Calculated properties

[transition-state theory on rev-vdW-DF2//r2SCAN+rVV10 (no better than guessing on published processes)] bare Mo(110) versus amorphous SiO2 with 4.1 OH per nm², initial uptake of tricarbonyl(cycloheptatriene)molybdenum after the inhibitor butylphosphonic acid (100 Pa; a layer with a one-molecule gap in each cell wherever it stays), precursor at 10 Pa (remark: this method missed its lab check on sticking probabilities; first steps on ideal surfaces, not a film's selectivity; one patch of a glass that a learned potential made; the slab has a lower form; this approach missed its lab check on selectivity; uptake on Mo(110) may be too low; uptake on SiO2 may be too high): log10[uptake rate on Mo(110) / uptake rate on SiO2] at 150 °C = -48.2, log10[uptake rate on Mo(110) / uptake rate on SiO2] at 250 °C = -39.7